Crystal & System & Functional & Remark & d(Ge–H) [angstrom] & d$_{min}$(Ge–Ge) [angstrom] & Length of the longest germanium–germanium bond [angstrom] \\
\hline
bare Ge(100), with buckled dimers (p(2×2)) & surface Ge atom (bonded to H and 3 Ge; 0.4 Å below the adsorbate-free surface's top heavy atom) beside the adsorbed product of the step MeOH → OMe* + H* (MeOH dissociates at a bond to H), coverage 0.78 per nm² & r2SCAN+rVV10 & the product may have lower forms & 1.54 & 2.46 & 2.49 \\